DFT results

When the (110) face of zinc-blende GeSi is calculated with HSE06, as a correction to r2SCAN+rVV10, the HSE06 ionization potential is 5.12 eV and the EA (HSE06) is 4.04 eV.